hexagonal boron nitride, vacancy–H defect pair (V_{B}–H_{i}), at the measured lattice, charge -1, spin 1/2, about C2v symmetry, nucleus: B with 3 N at 1.41 to 1.48 Å, 1.41 Å from the atom with the most spin, mean of 2 alike / hybrid DFT (HSE06) (remark: in a test radical the isotropic part was over 25% off the all-electron value) / A(¹¹B) principal value (smallest in magnitude) 2.18 MHz / principal ¹¹B hyperfine coupling constant with the second-largest absolute value 4.52 MHz / boron-11 HFC principal value (largest in magnitude) 19.0 MHz / core-polarization correction to the ¹¹B Fermi-contact hyperfine coupling -0.30 MHz